formula  symmetry  method  reflectance (450 nm) [%]  reflectance (550 nm) [%]  reflectance (633 nm) [%]  reflectance (650 nm) [%]
tetragonal NbIr<sub>5</sub>Al<sub>4</sub>  P4/mmm  r2SCAN meta-GGA  43  46  53  53
orthorhombic Sc<sub>3</sub>P  Pnma  r2SCAN meta-GGA  38  44  50  50